{"compound": "AsCuF7Sr", "space_group": "Pc, monoclinic", "method": "r²SCAN", "energy of formation [eV per atom]": -2.72}
{"compound": "molybdenum nickel phosphide (Mo5NiP2)", "space_group": "P1, triclinic", "system": "non-spin-polarized", "method": "r²SCAN+rVV10", "energy of formation [eV per atom]": -0.34}
{"compound": "mercury indium bismuth telluride (HgInBiTe)", "space_group": "Cmmm, orthorhombic", "method": "r²SCAN+rVV10", "energy of formation [eV per atom]": -0.03}
{"compound": "silver niobium oxide (AgNbO4)", "space_group": "C2, monoclinic", "method": "r²SCAN", "energy of formation [eV per atom]": -1.71}
{"compound": "GeLiTe2", "space_group": "P2/m, monoclinic", "method": "r²SCAN+rVV10", "energy of formation [eV per atom]": -0.47}
{"compound": "barium nickel carbide (Ba2NiC2)", "space_group": "P-3m1, trigonal", "method": "r²SCAN", "energy of formation [eV per atom]": -0.14}
{"compound": "BN3Zn3", "space_group": "P6_3/mmc, hexagonal", "method": "r²SCAN", "energy of formation [eV per atom]": -0.34}
{"compound": "Bi4O5S", "space_group": "C2/m, monoclinic", "method": "r²SCAN+rVV10", "energy of formation [eV per atom]": -1.19}
{"compound": "FeCoAl3 intermetallic", "space_group": "P4mm, tetragonal", "method": "r²SCAN", "energy of formation [eV per atom]": -0.34}
{"compound": "NOSbTh2", "space_group": "P3m1, trigonal", "method": "r²SCAN+rVV10", "energy of formation [eV per atom]": -2.35}
{"compound": "molybdenum telluride (Mo2Te3)", "space_group": "C2/c, monoclinic", "method": "r²SCAN+rVV10", "energy of formation [eV per atom]": -0.24}
{"compound": "nickel tin telluride (NiSn2Te3)", "space_group": "Cm, monoclinic", "method": "r²SCAN+rVV10", "energy of formation [eV per atom]": -0.24}
{"compound": "Hf2Ir6B", "space_group": "Fm-3m", "method": "r²SCAN", "energy of formation [eV per atom]": -0.92}
{"compound": "CaNb4Pd2 intermetallic", "space_group": "I4/mmm, tetragonal", "method": "r²SCAN", "energy of formation [eV per atom]": -0.24}
{"compound": "ordered PdSe0.5S0.5", "space_group": "Ama2, orthorhombic", "method": "r²SCAN+rVV10", "energy of formation [eV per atom]": -0.42}
{"compound": "aluminum niobium oxide (AlNbO3)", "space_group": "P321, trigonal", "method": "r²SCAN", "energy of formation [eV per atom]": -2.83}
{"compound": "lanthanum hafnium niobium oxide (LaHfNbO5)", "space_group": "Pbca, orthorhombic", "method": "r²SCAN", "energy of formation [eV per atom]": -3.42}
{"compound": "C6N4Se2Cl2", "space_group": "P42/m", "method": "r²SCAN+D4", "energy of formation [eV per atom]": 0.30}
{"compound": "strontium niobium tungsten oxide (SrNbWO6)", "space_group": "Pnma, orthorhombic", "method": "r²SCAN", "energy of formation [eV per atom]": -2.84}
{"compound": "scandium aluminum selenide (ScAlSe3)", "space_group": "Cmc2_1, orthorhombic", "system": "non-spin-polarized", "method": "r²SCAN+rVV10", "energy of formation [eV per atom]": -1.48}
{"compound": "manganese tungsten nitride (Mn11W3N14)", "space_group": "C2, monoclinic", "method": "r²SCAN", "energy of formation [eV per atom]": -0.59}
{"compound": "barium strontium niobium arsenide (Ba2SrNb2As4)", "space_group": "C2/m, monoclinic", "method": "r²SCAN", "energy of formation [eV per atom]": -1.03}
{"compound": "Co2Ni intermetallic", "space_group": "P-3m1, trigonal", "method": "r²SCAN", "energy of formation [eV per atom]": 0.02}
{"compound": "CuNbCO5", "space_group": "P-1", "method": "r²SCAN+rVV10", "energy of formation [eV per atom]": -1.85}
{"compound": "bismuth tungsten oxide (Bi3WO7)", "space_group": "C2, monoclinic", "method": "r²SCAN+U", "energy of formation [eV per atom]": -1.63}
{"compound": "ordered ZnBeSe1.5S0.5", "space_group": "C2, monoclinic", "method": "r²SCAN", "energy of formation [eV per atom]": -0.93}
{"compound": "Zr6AlGe", "space_group": "P42", "method": "r²SCAN", "energy of formation [eV per atom]": -0.41}
{"compound": "WNiRu intermetallic", "space_group": "Pmn2_1, orthorhombic", "method": "r²SCAN", "energy of formation [eV per atom]": -0.03}
{"compound": "lanthanum magnesium zirconium selenide (La2MgZrSe6)", "space_group": "Pnnm, orthorhombic", "system": "non-spin-polarized", "method": "r²SCAN", "energy of formation [eV per atom]": -1.88}
{"compound": "bismuth aluminum oxide (BiAl2O5)", "space_group": "Pnnm, orthorhombic", "method": "r²SCAN+rVV10", "energy of formation [eV per atom]": -2.49}
{"compound": "HfPtAl", "space_group": "F-43m", "method": "r²SCAN", "energy of formation [eV per atom]": -0.95}
{"compound": "Zr2Re intermetallic", "space_group": "Cmcm, orthorhombic", "system": "non-spin-polarized", "method": "r²SCAN", "energy of formation [eV per atom]": -0.20}